formula; space group; method; reflectance (λ = 450 nm) [%]; reflectance (λ = 550 nm) [%]; reflectance (λ = 633 nm) [%]; reflectance (λ = 650 nm) [%]
LaCa4Te5; I4/mmm; r2SCAN+rVV10; 25; 19; 16; 15
Ga6Zn7; R-3m; DFT-r2SCAN; 88; 88; 89; 89
LaPdPt2Ga2; Cmmm; DFT-r2SCAN; 44; 58; 58; 58
Ga2Pt3Mg3; P63/mcm; DFT-r2SCAN; 62; 69; 78; 79
La4Co2Ni; I-42d; DFT-r2SCAN; 61; 61; 65; 66
RuFeHf2; P4/mmm; DFT-r2SCAN; 51; 48; 48; 47
Ca2LaCBi; P4/mmm; r2SCAN+rVV10; 39; 37; 34; 34
Co5Fe4; I4/mmm; DFT-r2SCAN; 50; 50; 53; 54
Sn3In4; R-3m; DFT-r2SCAN; 88; 87; 86; 86
Zn2CuHf; Cmcm; DFT-r2SCAN; 55; 55; 55; 56
Cu4La2CaSi4; Immm; DFT-r2SCAN; 41; 42; 49; 51
CuMnSb2; P-3m1; DFT-r2SCAN; 59; 68; 69; 69
Sr3Ca2Pt2; C2/m; DFT-r2SCAN; 38; 61; 63; 63
Nb5GaGe2; I4/mcm; DFT-r2SCAN; 51; 53; 54; 55
InZn12; I4/mmm; DFT-r2SCAN; 86; 87; 88; 88
AlGa3Ba2; Fmmm; DFT-r2SCAN; 45; 31; 27; 34
Zn3PdIr2Zr3; P-62m; DFT-r2SCAN; 53; 52; 48; 49
MgZn3; R-3m; DFT-r2SCAN; 79; 74; 76; 76
CuPt3Sc4; Pm; DFT-r2SCAN; 45; 47; 48; 47
ScHfAg2Sn2; P3m1; DFT-r2SCAN; 48; 49; 51; 51
InAgMgY; F-43m; DFT-r2SCAN; 55; 46; 48; 49
In5CdLa2; I4/mmm; DFT-r2SCAN; 68; 73; 75; 75
NiScAs2; P4/nmm; DFT-r2SCAN; 53; 52; 58; 58
Sc4AuSiN; Cmcm; DFT-r2SCAN; 44; 48; 47; 47
Zn3TiMg2; P4/mmm; DFT-r2SCAN; 56; 60; 61; 61
In2AgHf; P4/mmm; DFT-r2SCAN; 54; 57; 54; 53
AgZnAl14; Amm2; DFT-r2SCAN; 91; 90; 89; 89
Ca2Rh2In3Sn; Cm; DFT-r2SCAN; 46; 45; 51; 53
CaRuIrAs2; I-4m2; DFT-r2SCAN; 45; 45; 48; 49
SrPt4Sn12; Im-3; DFT-r2SCAN; 59; 57; 48; 49
MgSc4C2Sb; P-6m2; DFT-r2SCAN; 43; 47; 50; 51
Au2Sc6ON; Fm-3m; DFT-r2SCAN; 42; 51; 50; 48